BeS₂Zn [Cm] by HSE06 → calculated electronic band gap 4.10 eV
Cd3Zn2STe4 [Imm2] by rMS-RPBEl (remark: doubtful: it includes the strain energy of another functional's geometry) → E_form -0.45 eV/atom
CdSbSe3 [R-3] by rVV10 → atomic volume 28.6 Å^3/atom
Ge3Ga3Sb3SeS2 [P31m], -1% uniaxial strain along [11-20] by r²SCAN+rVV10 → calculated smallest direct gap 0.555 eV